hexagonal IrLi (P6̄m2, #187) by r2SCAN meta-GGA (remark: not checked against measurements) → total EPC strength λ 0.363, electron–phonon transport coupling parameter λtr for current along a 0.558, transport electron-phonon coupling strength λtr for current along c 0.441, logarithmic mean phonon energy, ω_log 14.2 meV
gas-phase reaction Si(OMe)3(OEt) → Si(OH)(OMe)3 + C2H4 by r²SCAN-D4//PBE0-D3(BJ) (remark: not checked against measurements) → enthalpy of activation, ΔH‡, at T = 298 K for one step 242.0 kJ mol⁻¹
cubic RuAl (ruthenium aluminide) (Pm3̄m, #221), in shear on (112) along [11-1], other stresses relaxed by RPBE (remark: the same calculation in r2SCAN missed its lab check; in r2SCAN an instability sets in before the peak) → τ_ideal (true shear stress, first peak) 18.2 GPa
cubic Au (gold) (Fm3̄m, #225), substitutional Pd (Pd_Au) by RPBE (remark: the same calculation in PBEsol missed its lab check) → relaxation volume ΔV_rel -3.0 Å3, biaxial strain coefficient of the formation energy, (111) plane, tensile strain positive 13 meV/%, strain coefficient of the formation energy for uniaxial stress along [100], tension positive 2 meV/%
gas-phase dissociative ionization e⁻ + 1,3-C4H6 → C2H3⁺ + C2H3 + 2 e⁻, parent molecule: 1,3-butadiene by PBE0-D3(BJ)//ωB97X-D3(BJ) → 0 K thermochemical limit for the reaction 13.57 eV
amorphous indium gallium oxide (In:Ga = 2:1 in atomic ratio) with interstitial fluorine, at a site where it rests at charge -1 as a fluoride ion, with F bonded to Ga at 1.93 Å, In at 2.18 Å, In at 2.48 Å, Fermi level at the conduction band minimum, against ½F2 by r2SCAN meta-GGA (remark: a learned potential made the glass; not checked against measurements; one site in one model; includes a lasting rearrangement of the glass) → formation energy in charge state -1 -2.58 eV
ZnEt2 adsorbed on Si0.5Ge0.5(100)-(2×1), with one Cl on each dimer atom, coverage 0.82 per nm², reacted: split into ZnC2H5Cl (with Cl from the surface, on Cl) and C2H5 (on Ge), 1 Zn-C bond opened by ωB97M-V//r²SCAN+rVV10 (remark: not checked against measurements; one random arrangement of the alloy; other products may be lower) → adsorption energy with surface reaction, referenced to the gas-phase molecule (exothermic negative) -1.79 eV
electron-impact dissociative attachment of RuF(CO)₃ gas forming Ru(CO)₃ and F⁻ by ωB97M-V//ωB97X-D3(BJ) (remark: not checked against measurements) → 0 K thermochemical limit for the reaction 1.04 eV